Computed values

formula & space group & system & method & K$_0$ [GPa] & lab value \\
\hline
rock-salt LiH & - & - & PBEsol, Reuss's bound at 300 K, on the crystal relaxed again in that & 30 & bulk modulus = 32.35 GPa (single crystal, 298 K, 7Li isotope, adiabatic) \\
B2 TlCl & - & using the r2SCAN-rVV10 relaxed structure & RPA & 29 & bulk modulus = 24 GPa (adiabatic) \\
zinc-blende InSb & F-43m & - & PET-MAD, Reuss's bound at 300 K, on a structure that the potential relaxed and DFT didn't & 44 & bulk modulus = 46.9 GPa \\
C16 Zr$_2$Ni & I4/mcm, #140 & - & r2SCAN+D4 & 124 & bulk modulus = 119 GPa (CuAl2 (C16) type, extrapolated to 0 K) \\